Computed values

Q: What does RPA+ on r2SCAN's orbitals give for Hf-vacancy-assisted migration of Hf-site Zr in HfO₂ (polar orthorhombic, q=-4) (remark: The r2SCAN search in 96 sites also met a path whose top is at only about 2.3 eV; this method missed its lab check)?
A: The (0 1 0) in-plane migration barrier is 2.89 eV.

Q: What does HSE give for Ta diffusing interstitially in ZnS (zinc-blende, q=+4, unpaired electrons: 1) (remark: In r2SCAN a form with the displaced host atom further from the guest, or the host further rearranged, lies up to 0.2 eV below the lowest compact form; r2SCAN's value in the smaller cell, where this and the later corrections are taken, differs from the larger cell's by 0.21 eV; this method missed its lab check)?
A: The three-dimensional diffusion barrier is 1.04 eV.

Q: What does r²SCAN give for Ti diffusing interstitially in TaLiO₃ (#161) (rhombohedral, q=+4)?
A: The three-dimensional migration energy is 3.44 eV.

Q: What does RPA+ on HSE06's orbitals give for C diffusing interstitially in InP (q=0, unpaired electrons: 2) (remark: If the spin changes on the way, to 0 unpaired electrons, the barrier in r2SCAN could be as low as 1.05 eV; If the spin changes on the way, to 0 unpaired electrons, the barrier in HSE06 could be as low as 1.12 eV)?
A: The three-dimensional diffusion barrier is 1.31 eV.